First-principles data

According to r2SCAN+rVV10, Ir₂Sb₃O₆ [P2₁/c, monoclinic] (NSP calculation) has a ΔH_f of -1.05 eV per atom. At the r²SCAN level, AlPO₄ [P1̄, triclinic] shows a ΔH_f of -2.84 eV per atom. Experiment gives AlPO4 (phase not stated) a formation enthalpy of -1733.8 kJ/mol (single crystal, 298 K). According to r2SCAN+rVV10, Ag₃SbO₃ [P3̄1m, trigonal] has a ΔH_f of -0.80 eV per atom. At the r²SCAN level, Y3Ge [Cmcm] shows a ΔH_f of -0.59 eV per atom. At the r2SCAN+U+rVV10 level, ordered MnSn₀.₅Si₀.₅O₃ [I4̄2d, tetragonal] shows a ΔH_f of -2.30 eV per atom. According to HSEsol, Li₅CsTe₃ [P4₂/mnm, tetragonal] (NSP calculation) has a ΔH_f of -1.14 eV per atom. At the r²SCAN level, PdCo₂Fe [P4/mmm, tetragonal] shows a ΔH_f of -0.07 eV per atom. At the r²SCAN level, Fe₃B₄ [Immm, orthorhombic] shows a ΔH_f of -0.15 eV per atom. At the r2SCAN+U level, ZrNi₂O₅ [Cmcm, orthorhombic] shows a ΔH_f of -1.88 eV per atom. At the r²SCAN level, ZnLaO₂ [Amm2, orthorhombic] shows a ΔH_f of -2.64 eV per atom. According to r²SCAN, Ga₂MoSi [I4̄, tetragonal] has a ΔH_f of -0.16 eV per atom. According to r2SCAN+rVV10, NaH₃SSe [C2/m, monoclinic] has a ΔH_f of -0.39 eV per atom. According to r²SCAN, Mg₄SrO₅ [P2₁/m, monoclinic] has a ΔH_f of -2.89 eV per atom. According to r2SCAN+U, CoLa₂SrO₆ [P1̄, triclinic] has a ΔH_f of -2.81 eV per atom. At the r²SCAN level, CaMgBO₃F [Pnma, orthorhombic] shows a ΔH_f of -3.21 eV per atom. At the r²SCAN level, NbSi₄N₇ [F4̄3m, cubic] shows a ΔH_f of -1.03 eV per atom. At the r2SCAN+rVV10 level, Ag₅S₃ [P4̄3m, cubic] shows a ΔH_f of 0.11 eV per atom. According to r2SCAN+U, WTi₂O₆ [Pmn2₁, orthorhombic] has a ΔH_f of -2.71 eV per atom. At the r²SCAN level, CoAgSnGe2 [P1] shows a ΔH_f of 0.05 eV per atom. At the r2SCANh level, Hf₂N₂S [P3̄m1, trigonal] shows a ΔH_f of -2.01 eV per atom. According to r²SCAN, ScTiIr2 [Fm-3m] has a ΔH_f of -0.95 eV per atom. According to r²SCAN, AlZnAgO₃ [C2/m, monoclinic] has a ΔH_f of -1.93 eV per atom. At the r2SCAN+U level, CuO [R3̄c, rhombohedral] shows a ΔH_f of -0.75 eV per atom. In the lab, CuO (C2/c) shows a formation enthalpy of -37.1 kcal/mol (298 K). According to r²SCAN, Hf3WN6 [R3] has a ΔH_f of -1.40 eV per atom. According to r²SCAN, Zn₂Lu₂O₅ [C2/c, monoclinic] has a ΔH_f of -2.76 eV per atom. According to r2SCAN+D4, Cu2WS7 [Cm] has a ΔH_f of -0.35 eV per atom. At the HSE level, LaCo2AlO5 [P21] shows a ΔH_f of -2.50 eV per atom. According to r²SCAN, SrCoSb2S5 [P4/mbm] has a ΔH_f of -0.64 eV per atom. According to r²SCAN, Hf₃CrN₅ [Cm, monoclinic] has a ΔH_f of -1.60 eV per atom. According to r2SCAN+rVV10, ZrSn2O4 [C2/m] has a ΔH_f of -2.35 eV per atom. According to r²SCAN, Cu5NbO4 [P2/c] has a ΔH_f of -1.03 eV per atom. According to r²SCAN, Ca4C3 [C2/m] has a ΔH_f of -0.19 eV per atom.